Simulation summary

| crystal | symmetry | case | functional | non-dissociative CO adsorption energy with the RPBE functional [eV] |
|---|---|---|---|---|
| inverse perovskite Sr3PbO (100) surface | - | - | RPBE | -0.80 |
| Li2CuGa2 (01-15) surface | R-3m, rhombohedral | - | RPBE | -0.32 |
| Zr6Pb2O | P4/mnc | (101) surface | RPBE | -1.85 |
| Hf2Zr3N4 | C2/m | (010) surface | RPBE | -2.93 |
| Mn4FeGe (010) surface | Cmmm, orthorhombic | - | RPBE | -1.42 |